Computed values

r²SCAN gives the Sr-Ga-Al compound Sr3Ga4Al7 [C2/m, monoclinic] a nearest neighbours (Ga–Al) of 2.61 Å and a nearest neighbours (Sr–Ga) of 3.19 Å. r²SCAN gives the La-Rh-Cu compound LaRh4Cu [P-6m2, hexagonal] a nearest neighbours (Rh–Cu) of 2.59 Å, a nearest neighbours (Rh–Rh) of 2.60 Å and a nearest neighbours (La–Rh) of 3.05 Å. r²SCAN gives ZnTa2O6 [P321] a nearest neighbours (Ta–O) of 1.89 Å and a nearest neighbours (Zn–O) of 2.06 Å. r²SCAN gives YbY2S4 (ytterbium yttrium sulfide) [I-42d, tetragonal] a nearest neighbours (Y–S) of 2.74 Å and a nearest neighbours (Yb–S) of 2.78 Å. r²SCAN gives the Sr-La-Ru compound SrLa3Ru [Pm-3m, cubic] a nearest neighbours (La–Ru) of 2.86 Å and a nearest neighbours (Sr–La) of 4.04 Å. r²SCAN predicts that the Ag-Ga-Sn compound AgGaSn2 [P4/mmm, tetragonal] has a nearest neighbours (Ag–Sn) of 3.07 Å and a nearest neighbours (Ga–Sn) of 3.16 Å. r2SCAN+U+rVV10 predicts that TlCoMnCl6 (thallium cobalt manganese chloride) [P1, triclinic] has a nearest neighbours (Mn–Cl) of 2.32 Å, a nearest neighbours (Co–Cl) of 2.37 Å and a nearest neighbours (Tl–Cl) of 3.04 Å. r²SCAN predicts that V5MoSi2 (vanadium molybdenum silicide) [P-4m2, tetragonal] has a nearest neighbours (V–V) of 2.33 Å, a nearest neighbours (V–Mo) of 2.36 Å and a nearest neighbours (V–Si) of 2.62 Å. r²SCAN gives NaCeRhH6 (sodium cerium rhodium hydride) [F-43m, cubic] a nearest neighbours (Rh–H) of 1.70 Å, a nearest neighbours (Ce–H) of 2.57 Å and a nearest neighbours (Na–H) of 2.57 Å. r²SCAN predicts that the Ti-Sn-Bi compound Ti12Sn3Bi [Pmmm, orthorhombic] has a nearest neighbours (Ti–Ti) of 2.58 Å, a nearest neighbours (Ti–Sn) of 2.93 Å and a nearest neighbours (Ti–Bi) of 2.96 Å. r2SCAN+rVV10 gives C22H36N4O12 [P-1, triclinic] a nearest neighbours (H–O) of 1.03 Å, a nearest neighbours (H–N) of 1.05 Å, a nearest neighbours (C–H) of 1.08 Å and a nearest neighbours (C–O) of 1.22 Å. r2SCAN+rVV10 predicts that CsRbAuCl [R3m] has a nearest neighbours (Rb–Cl) of 3.29 Å, a nearest neighbours (Rb–Au) of 3.44 Å and a nearest neighbours (Cs–Cl) of 3.45 Å. r²SCAN gives Ag3In2SbSe6 [P-3m1] a nearest neighbours (In–Se) of 2.79 Å, a nearest neighbours (Ag–Se) of 2.83 Å and a nearest neighbours (Sb–Se) of 2.87 Å. r2SCAN+rVV10 gives C28H24O4 [P-1, triclinic] a nearest neighbours (C–H) of 1.08 Å, a nearest neighbours (C–O) of 1.23 Å and a nearest neighbours (C–C) of 1.37 Å. r²SCAN gives Ir1 P3 Si3 [P21, monoclinic] a nearest neighbours (Si–P) of 2.23 Å and a nearest neighbours (Ir–Si) of 2.31 Å. r2SCAN+rVV10 predicts that Ba2 Sb1 Sn1 Te5 [Cmc21, orthorhombic] has a nearest neighbours (Sn–Te) of 2.79 Å, a nearest neighbours (Sb–Te) of 2.85 Å and a nearest neighbours (Ba–Te) of 3.46 Å.